Computed values

crystal & space group & functional & formation energy [eV per atom] \\
\hline
triclinic BrCl3MoO & P1, triclinic & r²SCAN+rVV10 & -1.28 \\